Calculated properties

GaB5P3As3 [P3m1]
functional: r2SCAN
density of states within about 0.4 eV of the Fermi energy: 0.115 states/eV per atom

La3Al11 [Immm]
functional: r2SCAN
density of states within about 0.4 eV of the Fermi energy: 0.347 states/eV per atom

SnPtSSe3 [P3m1], neutral antisite Sn on the Se sublattice (site 3 of 3), periodic cell with 24 atoms
functional: optB88-vdW
density of states within about 0.4 eV of the Fermi energy: 0.336 states/eV per atom

PtSTe [P3m1], Sb substituting for S, 25% Sb
functional: LDA
density of states within about 0.4 eV of the Fermi energy: 0.305 states/eV per atom

ScNbInC [P-6m2]
functional: PBE
density of states within about 0.4 eV of the Fermi energy: 0.396 states/eV per atom

IrPtSi2 [P21/m], Ga substituting for Si (6-fold site), 6.25% Ga
functional: PBE
density of states within about 0.4 eV of the Fermi energy: 0.176 states/eV per atom

C15 NbCr2
functional: PBE
remark: doubtful: the average over energy may be far from the value at the Fermi level itself, and can even change the other way
density of states within about 0.4 eV of the Fermi energy: 1.060 states/eV per atom

CuInSnO4 [Imma]
functional: PBEsol
density of states within about 0.4 eV of the Fermi energy: 0.233 states/eV per atom
maximum site-projected spin moment: 0.004 μB

MgYAg [P31m], Sr substituting for Y, 1 in 9
functional: r2SCAN+D3(BJ)-ATM
density of states within about 0.4 eV of the Fermi energy: 0.782 states/eV per atom

TiSTe [P3m1], neutral antisite Te on the S sublattice, periodic cell with 27 atoms
functional: PBE+D3(BJ)
density of states within about 0.4 eV of the Fermi energy: 0.448 states/eV per atom

C54-TiSi2, neutral interstitial N, (001)-oriented, in-plane biaxial strain of +2.4%, supercell size 36 atoms
functional: AM05
density of states within about 0.4 eV of the Fermi energy: 0.354 states/eV per atom

SrCuSb [P63/mmc]
functional: r2SCAN
density of states within about 0.4 eV of the Fermi energy: 0.183 states/eV per atom

LiBeIrCu [F-43m]
functional: r2SCAN
density of states within about 0.4 eV of the Fermi energy: 0.247 states/eV per atom

SrPt2 [Fd-3m]
functional: PBE
density of states within about 0.4 eV of the Fermi energy: 0.573 states/eV per atom

B31 NiSi, Ge replacing Si, sublattice concentration 1/16
functional: r2SCAN+rVV10
density of states within about 0.4 eV of the Fermi energy: 0.251 states/eV per atom

TeSe3 [Im-3m]
functional: PBEsol
density of states within about 0.4 eV of the Fermi energy: 0.549 states/eV per atom

Hf2CN [P-3m1], neutral C vacancy, periodic cell with 36 atoms
functional: PBE
density of states within about 0.4 eV of the Fermi energy: 0.280 states/eV per atom

Co3NiSi8 [Pm-3m], As substituting for Si, 1 in 16
functional: LDA
density of states within about 0.4 eV of the Fermi energy: 0.261 states/eV per atom

ordered GaAs0.5Sb0.5 [R3m], Si replacing Ga (next to 3 As and 1 Sb), 6.25% Si doping
functional: PBE
density of states within about 0.4 eV of the Fermi energy: 0.097 states/eV per atom

zinc-blende InBi, Hg replacing In, sublattice concentration 1/16
functional: PBEsol
density of states within about 0.4 eV of the Fermi energy: 0.157 states/eV per atom

InGa2SbAs2 [P3m1]
functional: PBE
density of states within about 0.4 eV of the Fermi energy: 0.041 states/eV per atom

ordered Mg0.5Zn0.5SnO2 [P4/mmm]
functional: PBEsol
density of states within about 0.4 eV of the Fermi energy: 0.173 states/eV per atom

HfZr2N3 [P-3m1]
functional: RPBE
density of states within about 0.4 eV of the Fermi energy: 0.332 states/eV per atom

L12 Pt3Fe [Pm-3m]
functional: TPSS
remark: not the ground state; doubtful
density of states within about 0.4 eV of the Fermi energy: 0.981 states/eV per atom
spin polarization near the Fermi level: -32.69 %

Hf3TiC4 [Cmmm], neutral Hf vacancy (site 1 of 2), 32-atom cell
functional: BLYP
density of states within about 0.4 eV of the Fermi energy: 0.271 states/eV per atom

TaTi3Si2Ge2 [Pmmm]
functional: r2SCAN
density of states within about 0.4 eV of the Fermi energy: 0.528 states/eV per atom

ordered Cu3Sn0.5Si0.5 [Pmm2]
functional: AM05
density of states within about 0.4 eV of the Fermi energy: 0.240 states/eV per atom

HgIn [R-3m], at a (0001) biaxial strain of +2.4%
functional: PBEsol+D3(BJ)
density of states within about 0.4 eV of the Fermi energy: 0.424 states/eV per atom

MgCu2-type CeAl2, neutral Al vacancy, periodic cell with 24 atoms
functional: PBEsol
density of states within about 0.4 eV of the Fermi energy: 1.948 states/eV per atom
spin polarization near the Fermi level: 42.84 %
net μ_spin per cell: 6.053 μB
maximum site-projected spin moment: 0.647 μB

MnNiP [P-62m]
functional: PBE
density of states within about 0.4 eV of the Fermi energy: 0.648 states/eV per atom
spin polarization near the Fermi level: -45.00 %
maximum site-projected spin moment: 2.311 μB

Hf4Al3 [Cmmm], Zn replacing Al, sublattice concentration 1/12
functional: PBEsol
density of states within about 0.4 eV of the Fermi energy: 0.507 states/eV per atom

ordered YCI0.5Br0.5, Cl replacing Br in a sheet, sublattice concentration 1/4
functional: vdW-DF2
density of states within about 0.4 eV of the Fermi energy: 0.258 states/eV per atom